We ran r2SCAN meta-GGA on oxygen at the Σ11 [11̄0](332) symmetrical tilt grain boundary in body-centered cubic molybdenum (solute in interstitial positions, 4.3 per nm² of boundary area) and found that its shortest O-Mo distance is 1.99 Å, its Bader charge of the O solute is -1.24 e and its expansion normal to the boundary, relative to the clean one is 0.24 Å.
When the dissociation of adsorbed SiH₂F₂ into adsorbed SiHF₂ and H on Si/Ti-terminated C54 TiSi₂(131) (a < b < c setting) is calculated with optB88-vdW//rev-vdW-DF2 (remark: the same calculation in rev-vdW-DF2 missed its lab check), the activation barrier from the adsorbed reactant is 0.01 eV and the energy of the transition state relative to the gas-phase reactant is -1.18 eV.